Calculated properties

elemental phosphorus (P), two-dimensional structure
functional: LDA
lowest optical phonon at the zone centre (negative if imaginary): 436.2 cm⁻¹

silver iron nickel oxide (Ag2FeNi3O8) in R-3m
functional: MACE-MPA-0 (machine-learned potential)
lowest optical phonon at the zone centre (negative if imaginary): 62.98 cm⁻¹

Ru4Ge3Si in R3
functional: PET-OMat-S (machine-learned potential)
lowest optical phonon at the zone centre (negative if imaginary): 114.4 cm⁻¹

niobium molybdenum silicide (Nb2MoSi6) in C222
functional: MACE-MPA-0 (machine-learned potential)
lowest optical phonon at the zone centre (negative if imaginary): 166.9 cm⁻¹

intermetallic RuNiCu in P3m1
functional: PET-OMat-S (machine-learned potential)
lowest optical phonon at the zone centre (negative if imaginary): 108.4 cm⁻¹

Co3Pd2Ni3 in Pm
functional: MACE-MPA-0 (machine-learned potential)
lowest optical phonon at the zone centre (negative if imaginary): 78.84 cm⁻¹

ruthenium cobalt silicide (RuCo2Si6) in Immm
functional: PET-OMat-S (machine-learned potential)
lowest optical phonon at the zone centre (negative if imaginary): 90.04 cm⁻¹

ZrMo5N6 in C2/m
functional: PET-OMAD-S (machine-learned potential)
lowest optical phonon at the zone centre (negative if imaginary): 142.3 cm⁻¹

magnesium iridium germanide (MgIr2Ge) in Fm-3m
functional: r2SCAN
lowest optical phonon at the zone centre (negative if imaginary): 143.6 cm⁻¹

calcite CaCO3 in R-3c
functional: LDA
lowest optical phonon at the zone centre (negative if imaginary): 85.54 cm⁻¹

intermetallic NbCoPb in F-43m
functional: PET-OMAD-S (machine-learned potential)
lowest optical phonon at the zone centre (negative if imaginary): 181.1 cm⁻¹

Cd2SSe in P3m1, +1.5% uniaxial strain along [0001], other dimensions held
functional: PET-OMAD-S (machine-learned potential)
lowest optical phonon at the zone centre (negative if imaginary): 38.51 cm⁻¹